Calculated properties

| compound | case | functional | remark | result |
|---|---|---|---|---|
| bcc-Mo Σ5 (001) twist grain boundary containing Mg | substituting for Mo, 2.01 solute atoms per nm² | LAK + Landauer transport | the same calculation in r2SCAN missed its lab check on pure metals' clean boundaries; may not be converged | segregation-induced change in GB specific resistance 0.010 fΩ m²; resistance–area product (RA) 1.20 fΩ m²; mean electron reflectance 58.8 %; Landauer conductance per unit cross-sectional area 0.4920 ×10¹⁵ S/m² |
| N at the (11-23)[1-100] symmetric tilt grain boundary in hcp Ru | interstitial, 1.21 solute atoms per nm² | r²SCAN + Landauer transport | this method missed its lab check on pure metals' clean boundaries; may not be converged | segregation-induced change in GB specific resistance -0.047 fΩ m²; resistance–area product (RA) 0.603 fΩ m²; mean electron reflectance 51.2 %; Landauer conductance per unit cross-sectional area 0.8500 ×10¹⁵ S/m² |
| interstitial N at the Σ9 (221)[1-10] symmetric tilt grain boundary in CsCl-type RuAl | 1.25 solute atoms per nm² | PBEsol + Landauer transport | the same calculation in r2SCAN missed its lab check on pure metals' clean boundaries; may not be converged | segregation-induced change in GB specific resistance 0.134 fΩ m²; resistance–area product (RA) 0.953 fΩ m²; mean electron reflectance 56.8 %; Landauer conductance per unit cross-sectional area 0.5955 ×10¹⁵ S/m² |
| C at the Σ9 (111)/(-1-15)[1-10] asymmetric tilt grain boundary in fcc Cu | interstitial, 1.0 solute atoms per nm² | r²SCAN + Landauer transport | this method missed its lab check on pure metals' clean boundaries; a lower structure may exist; may not be converged | segregation-induced change in GB specific resistance 0.095 fΩ m²; resistance–area product (RA) 0.237 fΩ m²; mean probability of electron backscattering into the (111) grain for incidence from that grain 20.6 %; mean probability of electron backscattering into the (-1-15) grain for incidence from that grain 21.5 %; Landauer conductance per unit cross-sectional area 0.8864 ×10¹⁵ S/m² |
| silicon impurity at the Σ5 (210)[001] symmetric tilt boundary in fcc rhodium | substituting for Rh, 3.1 solute atoms per nm² | r²SCAN + Landauer transport | this method missed its lab check on pure metals' clean boundaries; the solute changed the boundary's structure; may not be converged | segregation-induced change in GB specific resistance 0.228 fΩ m²; resistance–area product (RA) 0.537 fΩ m²; mean electron reflectance 55.9 %; Landauer conductance per unit cross-sectional area 1.040 ×10¹⁵ S/m² |
| Σ9 (221) symmetric tilt grain boundary about the [1-10] axis in CsCl-type NiAl with Si in place of Ni | 1.35 solute atoms per nm² | r²SCAN + Landauer transport | this method missed its lab check on pure metals' clean boundaries; a lower structure may exist; may not be converged | segregation-induced change in GB specific resistance -0.080 fΩ m²; resistance–area product (RA) 1.04 fΩ m²; mean electron reflectance 52.3 %; Landauer conductance per unit cross-sectional area 0.5051 ×10¹⁵ S/m² |